Simulation summary

* BiSbTeSe₂, ultrathin sheet: DFT-PBEsol ΔE_mix vs. isostructural 2D BiSbTe₃ and 2D BiSbSe₃ 15.42 meV atom⁻¹